DFT results

Task: estimate the r2SCAN on r2SCAN+rVV10 geometries result for a surface Mo atom (bonded to 10 Mo, and to Ru of the adsorbate; level with the adsorbate-free surface's top heavy atom; one of 2 alike) beside intact adsorbed RuCp2 on clean Mo(110) (surface concentration Γ = 0.89 nm⁻²) (remark: partly dissociated, with a bond stretched by over 18%).
Answer: net Bader charge of the molybdenum atom in the ground state 0.14 e and Q_Bader of Mo (final state, incl. core-hole charge) -0.33 e